First-principles data

Zr<sub>2</sub>VCr [R-3m]; PBEsol+DMFT; largest lasting moment of a d shell in the paramagnet: 2.014 μB; largest instantaneous moment of a d shell: 2.723 μB
TiS [P6<sub>3</sub>/mmc], -1.2% uniaxial deformation along [1-100]; PBEsol+DMFT; largest lasting moment of a d shell in the paramagnet: 0.181 μB; largest instantaneous moment of a d shell: 1.619 μB; mass enhancement of the quasiparticles: 1.278
Ti<sub>2</sub>InB<sub>6</sub> [R-3m]; PBEsol+DMFT; largest lasting moment of a d shell in the paramagnet: 0.069 μB; largest instantaneous moment of a d shell: 1.571 μB; mass enhancement of the quasiparticles: 1.108
W2CrSe4Te2 [P3m1], -2.4% uniaxial strain along [0001]; PBEsol+DMFT (remark: not the ground state); largest lasting moment of a d shell in the paramagnet: 0.174 μB; largest instantaneous moment of a d shell: 2.125 μB